a search for hops corrected in HSE06 (with a learned potential, which alone relaxed some or all structures) predicts that GaAlTiO5 [Pnma] (ion: H, by: interstitial, directions: 1) (remark: here with no correction for the supercell's size) has a lowest barrier to long-range interstitial H migration with the HSE06 hybrid functional of 0.25 eV.